Calculated properties

BaCd2Zn2Se4S (P-4m2) was studied in r²SCAN+rVV10, where its formation energy equals -1.1 eV per atom.
AgVP2Se6 (P1) was studied in r²SCAN+rVV10, where its formation energy equals -0.4 eV per atom.
CaTaNbO6 (No. 33) was studied in r²SCAN, where its formation energy equals -3.2 eV per atom.
Within optB86b-vdW, Pd2PbBi4 (I4/mmm) is found to have a formation energy of -0.2 eV per atom.
AlSiS (No. 166) was studied in r²SCAN+rVV10, where its formation energy equals -0.7 eV per atom.
ordered Sn0.5Ge0.5S (No. 11) was studied in r²SCAN+rVV10, where its formation energy equals -0.4 eV per atom.
MgZr4N6 (No. 2) was studied in HSE, where its formation energy equals -1.6 eV per atom.
Experimentally, Ti2O3 (R-3c) has a formation enthalpy of -1520.8 kJ/mol, or -3.1525 eV/atom (298 K). Within r²SCAN, corundum-type Ti2O3 (R-3c) is found to have a formation energy of -3.2 eV per atom.
Na3LaTa4O12 (No. 204) was studied in GGA-PBEsol, where its formation energy equals -2.8 eV per atom.
Within r²SCAN, Mn5Fe2H13 (No. 2) is found to have a formation energy of -0.1 eV per atom.
Within r²SCAN, Pa3O8 (No. 189) is found to have a formation energy of -3.6 eV per atom.
Within r²SCAN, Ta3B4 (No. 71) is found to have a formation energy of -0.8 eV per atom.